First-principles data

We ran HSE06-D3(BJ)//r²SCAN+rVV10 on the reaction O-SiH2(NEt2)* + H2O2 → O-SiH2(OOH)* + HNEt2 (co-reactant's ligand exchange; following O-H* + SiH2(NEt2)2 → O-SiH2(NEt2)* + HNEt2; the grafted Si is bonded to one O of the surface) on α-cristobalite SiO2(101) surface with 4.9 single silanol groups/nm² (1.63 nm² cell) (remark: r2SCAN+rVV10 missed its lab check on barriers; other bonds change too) and found that its activation barrier (largest rise from a minimum to a saddle) is 0.52 eV, its transition-state energy (relative to the separated reactants) is -0.11 eV, its reverse barrier (largest rise from a minimum to a saddle) is 0.91 eV and its overall barrier (largest rise from any state to a later one, desorption included) is 0.80 eV.